DFT results

## HfZrS2Se2 [P21/m], two-dimensional crystal, 4L
HSE06+D3 results
mean distance to the closest neighbouring atom: 2.577 angstrom
thickness between the outermost atoms: 21.62 angstrom
average interlayer distance d: 6.145 angstrom

## HfSbTe [Immm], (100) facet, 3.8 Å slab
r²SCAN results
mean distance to the closest neighbouring atom: 2.760 angstrom
film thickness (nucleus to nucleus): 2.932 angstrom
closest atom–atom distance: 2.735 angstrom

## TiRu3P2 [Pmc21], (010) facet, 6.8 Å slab
r²SCAN results
mean distance to the closest neighbouring atom: 2.319 angstrom
film thickness (nucleus to nucleus): 5.139 angstrom
closest atom–atom distance: 2.213 angstrom

## TiMnS4 [P2/m], sheet, 2 layers
r²SCAN+rVV10 results
mean distance to the closest neighbouring atom: 2.360 angstrom
thickness between the outermost atoms: 8.700 angstrom
average interlayer distance d: 5.900 angstrom

## Fe6Co [R-3m], (0001) facet, 5.7 Å slab
PBEsol results
mean distance to the closest neighbouring atom: 2.356 angstrom
film thickness (nucleus to nucleus): 4.644 angstrom
closest atom–atom distance: 2.322 angstrom

## Ba2IrO4 [I4/mmm], (100) surface, 4.0 Å film
r²SCAN results
mean distance to the closest neighbouring atom: 2.161 angstrom
film thickness (nucleus to nucleus): 2.974 angstrom
closest atom–atom distance: 1.965 angstrom

## CdZn2S3 [Imm2], (100) facet, 7.7 Å slab
HSE06 results
mean distance to the closest neighbouring atom: 2.324 angstrom
film thickness (nucleus to nucleus): 6.291 angstrom
closest atom–atom distance: 2.268 angstrom

## YbAu2Si2, (100)-oriented slab, thickness of about 11 Å, with substitution of the outermost Au by Ni
PBEsol results
mean distance to the closest neighbouring atom: 2.499 angstrom
thickness between the outermost atoms: 8.586 angstrom
nearest-neighbor distance between a substituted site and the rest of the film: 2.307 angstrom